r2SCAN+rVV10 gives the Zn3Mo2O9 (001)/hexagonal Si3N4 (10-10) interface a work of separation per unit area of 2.52 J m-2, a minimum atom–atom distance between film and substrate of 1.64 Å and an interfacial dipole shift of -0.90 eV.
r2SCAN+rVV10 predicts that C2/m TaAs2(100) on P63mc ZnS(0001)A [4H polytype] (remark: this method failed a lab check: work of separation) has a work of separation per unit area of 1.36 J m-2.
HSE gives InGaAs2 (100) [zincblende (110)] covered by InGaP2 (100) [zincblende (110)] (remark: not checked against measurements) a band offset VBM(InGaP2) − VBM(InGaAs2) of -0.53 eV and a band offset CBM(InGaP2) − CBM(InGaAs2) of 0.68 eV.
r²SCAN predicts that Ta2Co on AlN(000-1) has an areal energy density of the interface of 2.95 J m-2.
r2SCAN+rVV10 with HSE06 band edges predicts that R-3m KLaO2(10-14) on P-4m2 CdZnTe2(100) [zincblende (110)] has a band offset VBM(KLaO2) − VBM(CdZnTe2) of -0.95 eV and a band offset CBM(KLaO2) − CBM(CdZnTe2) of 2.65 eV.
r2SCAN+rVV10 with HSE06 band edges predicts that the MoTe2/PtS2 vdW heterojunction (remark: this method failed a lab check: barrier for holes) has a band offset VBM(PtS2) − VBM(MoTe2) of -1.665 eV.
r2SCAN+rVV10 gives the SiH/GaSe vdW heterojunction a binding energy between the layers of 8.12 meV/Å², an interlayer distance of 2.757 Å and a dipole-induced potential step at the interface of -0.007 eV.
r2SCAN+rVV10 gives Pd(111) on ZnTiO3(0001) (ilmenite structure) (remark: this method failed a lab check: a work of adhesion's change between two substrates) an interface separation energy of 1.25 J m-2, a work of adhesion (limited to the metal's work of cohesion) of 1.25 J m-2 and a contact angle (CA) of 110 degrees.